Simulation summary

At the HISS level, the (100) surface of LaFeSi3 (space group I4mm) (4.1 Å film) shows a net moment of 0.59 μB per atom.
At the HSE06 level, the (100) face of Co₃PtPd₂ (space group C2/m) (thickness t = 16.4 Å) shows a net moment of 1.23 μB per atom.
At the r2SCAN+D3(BJ) level, a 2D form of vanadium ditelluride (space group R3m) (3L) shows a net moment of 0.33 μB per atom.
According to HSE06, RuBiO₄ (space group Cmcm) has a net moment of 0.31 μB per atom.
According to HSE06, the (110) surface of MgNbCo2 (space group P4/mmm) (8.6 Å film) has a net moment of 0.53 μB per atom.
According to r2SCAN, a (100) slab of Fe₅Pt₅Pd₂ (about 12 Å thick, orientation given in the ordered crystal's axes, with cobalt in place of the outermost iron) has a net moment of 1.42 μB per atom.
At the r2SCAN level, the (101) surface of Co4CuAl5 (space group P4/mmm) (11.1 Å film) shows a net moment of 0.29 μB per atom.
At the TM level, the (101) face of Mg₂TiAu₃ (space group P4/mmm) (thickness t = 12.1 Å) shows a net moment of 0.17 μB per atom.
At the r2SCAN+rVV10 level, the (110) face of Heusler MnFe₂Al (space group Fm3̄m) (thickness t = 6.0 Å) (remark: not the ground state) shows a net moment of 1.93 μB per atom.
According to r2SCAN+rVV10, Nb5CrMn4 (space group P4/mmm) has a net moment of 0.08 μB per atom.
According to PBEsol, NbCo2Ga (space group Fm-3m) has a net moment of 0.50 μB per atom. In experiments on NbCo2Ga (Fm-3m), the saturation moment per atom is 0.347 μB (L2_1).
According to WC, a (001) slab of Nb₂Co₇ (ca. 12 Å thick, outermost cobalt exchanged for ruthenium) has a net moment of 0.26 μB per atom.
According to LDA, NbVSe₄ (space group C2/m) has a net moment of 0.24 μB per atom.
At the PBEsol+SOC level, the (001) face of FePt₂ (space group I4₁/amd) (thickness t = 5.7 Å) shows a net moment of 1.29 μB per atom.
According to r2SCAN+rVV10, the (110) face of TiMnIrZn (space group F4̄3m) (thickness t = 8.5 Å) (remark: doubtful) has a net moment of 0.75 μB per atom.
According to HISS, the (001) face of MnSe₂O₅ (space group C2/c) (thickness t = 7.6 Å) has a net moment of 0.62 μB per atom.
According to HSE06, TiV₇O₁₆ (space group P1) has a net moment of 0.29 μB per atom.
At the WC level, a (101̄1) slab of Ta₇Cr₆ (ca. 8 Å thick, outermost chromium exchanged for cobalt) shows a net moment of 0.05 μB per atom.
According to PBEsol, the (110) face of elpasolite Rb₂NaNiF₆ (thickness t = 5.9 Å) has a net moment of 0.10 μB per atom.
According to PBEsol, MnOF2 (space group P21/c) has a net moment of 1.00 μB per atom.
According to PBEsol, the (001) face of Mg₄Co (space group C2/c) (thickness t = 11.7 Å) has a net moment of 0.14 μB per atom.
According to PBEsol, Mn₂Fe₃Ni₃ (space group P4mm) (remark: doubtful: the cells may be in different spin or electronic states, so their differences needn't come from the stated change) has a net moment of 0.16 μB per atom.
According to r2SCAN, the (101̄0) face of GdPdSb (space group P6₃mc) (thickness t = 3.9 Å) has a net moment of 2.41 μB per atom.
At the LDA level, V₃SnSe₈ (space group P3̄m1) shows a net moment of 0.23 μB per atom.